First-principles data

| Formula | Space group | Case | Theory | Remark | Result |
|---|---|---|---|---|---|
| orthorhombic Cd<sub>2</sub>Mg<sub>2</sub>S<sub>3</sub>Se | Cmmm, orthorhombic | - | DD-RSH-CAM | - | calculated maximum bandgap in the neighbourhood of the Fermi energy 1.398 eV; calculated HOMO-LUMO gap 1.398 eV |
| tetragonal Al<sub>4</sub>Ni<sub>2</sub>CoIr | I4mm, tetragonal | - | DFT-LDA | - | near-Fermi-level density of states (DOS, window half-width ≈ 0.4 eV) 0.496 states/eV per atom |
| monoclinic ordered InP<sub>0.5</sub>Sb<sub>0.5</sub> (010) surface | P2<sub>1</sub>/m, monoclinic | 5.5 Å film | DFT (r2SCAN) | doubtful | work function Φ 4.66 eV |
| orthorhombic WMg<sub>3</sub>N<sub>4</sub> | Pmn2<sub>1</sub>, orthorhombic | vanadium substituting for W, 1 in 4 | PET-OMat-S (machine-learned potential) | - | substitution energy E<sub>sub</sub> 0.84 eV |
| monoclinic Ga<sub>3</sub>In<sub>2</sub>As<sub>4</sub>Sb | Cm, monoclinic | Va<sub>Ga</sub>[0] center (next to 2 As and 2 Sb), 30-atom cell, from the pure elements | SevenNet-0 (machine-learned potential) | - | defect formation enthalpy ΔH<sub>f</sub> 1.44 eV |
| tetragonal Al<sub>5</sub>CuRu<sub>4</sub> (110) surface | P4/mmm, tetragonal | 8.5 Å film | DFT (r2SCAN) | - | nearest-neighbor distance averaged over all atoms 2.533 angstrom; slab thickness between the outermost nuclei 6.573 angstrom; shortest interatomic contact 2.466 angstrom |
| LaW8C9 | R3m | far pair | hybrid DFT (HSE06) | doubtful: it includes the strain energy of another functional's geometry | defect–defect interaction energy (negative if attractive) -1.149 eV |
| rhombohedral Ti<sub>2</sub>NAs (11-20) surface | R3m, rhombohedral | 4.7 Å film | DFT-LDA | - | near-Fermi-level density of states (DOS, window half-width ≈ 0.2 eV) 0.474 states/eV per atom |
| Sc3Ir2Co | Cmmm | - | DFT (r2SCAN) | - | atomic volume 16.3 Å³ per atom |
| trigonal Zn<sub>6</sub>Mg<sub>2</sub>S<sub>5</sub>Se<sub>3</sub> | P3m1, trigonal | Cu<sub>Zn</sub> center (site 3 of 6), 1 in 18 | mBEEF | - | calculated maximum bandgap in the neighbourhood of the Fermi energy 2.198 eV; calculated HOMO-LUMO gap 0.000 eV |
| Zr2TiVC4 | R3m | Cr substituting for V, 1 in 4 | DFT (r2SCAN) | - | near-Fermi-level density of states (DOS, window half-width ≈ 0.4 eV) 0.239 states/eV per atom; spin polarisation in the vicinity of the Fermi level -7.46 %; net spin magnetic moment per cell 1.875 Bohr magnetons; largest atomic spin magnetic moment 2.130 Bohr magnetons |
| hcp silver | - | Al<sub>Ag</sub> center, 1 in 36 | DFT (PBEsol) | doubtful | substitution energy E<sub>sub</sub> -0.70 eV |